Calculated properties

monoclinic PdAu2Ga4 [C2/m] | r²SCAN | E_form: -0.3 eV atom⁻¹
tetragonal LaIrPtAl2 [P4/nmm] | r²SCAN | ratio of absorption cross-section to particle volume for a small sphere suspended in water at wavelengths of 400 to 700 nm: 18 μm²/μm³ | ratio of absorption cross-section to particle volume for a small sphere suspended in water at wavelengths of 700 to 1350 nm: 5.6 μm²/μm³
triclinic La4Ti5Te3O24 [P1] | r²SCAN | shortest Ti–O distance: 1.75 angstrom | shortest Te–O distance: 1.89 angstrom | shortest La–O distance: 2.35 angstrom
trigonal KHgScF6 [P-31c] | r²SCAN | in-plane (ab) electron effective mass: 0.87 mₑ | electron mass parallel to the c-axis: 1.2 mₑ